Fe$_3$CuPtNi$_7$ (space group Pmmm) by DFT-PBEsol → net moment 1.12 μB per atom